Simulation summary

When V₂GeC MAX phase is calculated with r²SCAN + Boltzmann transport with electron-phonon scattering (remark: this method missed its lab check on Hall coefficients for a constant mean free path), the low-field Hall coefficient R_0 for H ∥ a at T = 295 K is 0.552 ×10⁻¹⁰ m³/C, the 295 K low-field ordinary Hall coefficient (B along c, electrons negative, holes positive) is 1.03 ×10⁻¹⁰ m³/C, the ordinary R_H at 295 K (low-field limit, directional average, negative if electron-like) is 0.711 ×10⁻¹⁰ m³/C and the lattice-scattering-limited Hall mobility at 295 K based on averages over directions is 2.5 cm²/Vs.
When tetragonal Lu-Co-Ga compound LuCoGa₅ in P4/mmm, No. 123 (at the r2SCAN equilibrium geometry) is calculated with LAK + Boltzmann transport with a constant mean free path (remark: the same calculation in r2SCAN missed its lab check; the mean Hall coefficient's sign depends on the scattering that is assumed), the low-field Hall coefficient R_0 for H ∥ a at T = 295 K is 2.39 ×10⁻¹⁰ m³/C, the 295 K low-field ordinary Hall coefficient (B along c, electrons negative, holes positive) is -1.80 ×10⁻¹⁰ m³/C and the ordinary R_H at 295 K (low-field limit, directional average, negative if electron-like) is 0.990 ×10⁻¹⁰ m³/C.
We ran r²SCAN + Boltzmann transport with a constant relaxation time on monoclinic La₃Ge₃Cl₂ in C2/m, No. 12 (r2SCAN-relaxed structure, b < c < a) (remark: this method missed its lab check on Hall coefficients for a constant mean free path; without dispersion, so weakly bound layers or chains may lie too far apart; the mean Hall coefficient's sign depends on the scattering that is assumed; so anisotropic that a polycrystal's value can lie far from the mean) and found that its ordinary R_H at 295 K (low-field limit, directional average, negative if electron-like) is -4.79 ×10⁻¹⁰ m³/C.
We ran r²SCAN + spin-orbit coupling + Boltzmann transport with a constant mean free path on Ni2SbTe2 in P63/mmc (r2SCAN structure) (remark: the same calculation in r2SCAN missed its lab check; without dispersion, so weakly bound layers or chains may lie too far apart; a component's sign depends on the scattering that is assumed; so anisotropic that a polycrystal's value can lie far from the mean) and found that its low-field Hall coefficient R_0 for H ∥ a at T = 295 K is 0.884 ×10⁻¹⁰ m³/C, its 295 K low-field ordinary Hall coefficient (B along c, electrons negative, holes positive) is 5.91 ×10⁻¹⁰ m³/C and its ordinary R_H at 295 K (low-field limit, directional average, negative if electron-like) is 2.56 ×10⁻¹⁰ m³/C.
We ran RPBE + Boltzmann transport with electron-phonon scattering on Cu3Au-type Pt₃In (remark: the same calculation in r2SCAN missed its lab check on Hall coefficients for a constant mean free path) and found that its ordinary R_H at 295 K (low-field limit, negative if electron-like) is 3.81 ×10⁻¹⁰ m³/C and its lattice-scattering-limited Hall mobility at 295 K is 16 cm²/Vs.
We ran r²SCAN + Boltzmann transport with a constant mean free path on hexagonal zirconium cobalt boride (ZrCo₃B₂) in P6/mmm, No. 191 (at the r2SCAN equilibrium geometry) (remark: this method missed its lab check; the lattice has imaginary phonons at 295 K in one or more functionals; the mean Hall coefficient's sign depends on the scattering that is assumed; the bands' parts of the mean Hall coefficient nearly cancel, so unequal scattering could change even its sign; so anisotropic that a polycrystal's value can lie far from the mean) and found that its low-field Hall coefficient R_0 for H ∥ a at T = 295 K is 0.265 ×10⁻¹⁰ m³/C, its 295 K low-field ordinary Hall coefficient (B along c, electrons negative, holes positive) is -0.808 ×10⁻¹⁰ m³/C and its ordinary R_H at 295 K (low-field limit, directional average, negative if electron-like) is -0.093 ×10⁻¹⁰ m³/C.
We ran HSE06 + Boltzmann transport with a constant relaxation time on cubic calcium iridium silicide (Ca₃Ir₄Si₄) in I4̄3m, No. 217 (at the r2SCAN equilibrium geometry) (remark: the same calculation in r2SCAN missed its lab check on Hall coefficients for a constant mean free path) and found that its ordinary R_H at 295 K (low-field limit, negative if electron-like) is -19.0 ×10⁻¹⁰ m³/C.
We ran r²SCAN + Boltzmann transport with a constant relaxation time on orthorhombic lanthanum nickel silicide (LaNiSi₂) in Cmcm, No. 63 (geometry optimized at the r²SCAN level, axis convention c < a < b) (remark: this method missed its lab check on Hall coefficients for a constant mean free path; so anisotropic that a polycrystal's value can lie far from the mean) and found that its low-field Hall coefficient R_0 for H ∥ a at T = 295 K is 3.12 ×10⁻¹⁰ m³/C, its low-field ordinary Hall constant at 295 K for a field applied along the b direction (positive if hole-like) is 0.371 ×10⁻¹⁰ m³/C, its 295 K low-field ordinary Hall coefficient (B along c, electrons negative, holes positive) is 3.16 ×10⁻¹⁰ m³/C and its ordinary R_H at 295 K (low-field limit, directional average, negative if electron-like) is 2.22 ×10⁻¹⁰ m³/C.
We ran r²SCAN + Boltzmann transport with a constant relaxation time on A15 Mo₃Os (at the r2SCAN equilibrium geometry) (remark: this method missed its lab check on Hall coefficients for a constant mean free path; the mean Hall coefficient's sign depends on the scattering that is assumed) and found that its ordinary R_H at 295 K (low-field limit, negative if electron-like) is -0.458 ×10⁻¹⁰ m³/C.
When cubic La-Ga compound La₃Ga in Pm3̄m, No. 221 (at the r2SCAN equilibrium geometry) is calculated with PBEsol + Boltzmann transport with a constant mean free path (remark: the same calculation in r2SCAN missed its lab check; the lattice has imaginary phonons at 295 K in one or more functionals), the ordinary R_H at 295 K (low-field limit, negative if electron-like) is -1.17 ×10⁻¹⁰ m³/C.
We ran r²SCAN + spin-orbit coupling + Boltzmann transport with a constant relaxation time on 1T-TiTe2 in P-3m1 (r2SCAN structure) (remark: the same calculation in r2SCAN missed its lab check on Hall coefficients for a constant mean free path; without dispersion, so weakly bound layers or chains may lie too far apart; the lattice has imaginary phonons at 295 K in one or more functionals; the mean Hall coefficient's sign depends on the scattering that is assumed; so anisotropic that a polycrystal's value can lie far from the mean) and found that its low-field Hall coefficient R_0 for H ∥ a at T = 295 K is -14.5 ×10⁻¹⁰ m³/C, its 295 K low-field ordinary Hall coefficient (B along c, electrons negative, holes positive) is 15.9 ×10⁻¹⁰ m³/C and its ordinary R_H at 295 K (low-field limit, directional average, negative if electron-like) is -4.41 ×10⁻¹⁰ m³/C.
We ran LAK + Boltzmann transport with a constant relaxation time on monoclinic Hg₂AsF₆ in C2/m, No. 12 (crystal structure from r2SCAN, cell edges a, c, b in order of increasing length) (remark: the same calculation in r2SCAN missed its lab check on Hall coefficients for a constant mean free path; without dispersion, so weakly bound layers or chains may lie too far apart; so anisotropic that a polycrystal's value can lie far from the mean; numerically unsure, as it hardly conducts in one direction) and found that its ordinary R_H at 295 K (low-field limit, directional average, negative if electron-like) is 12.3 ×10⁻¹⁰ m³/C.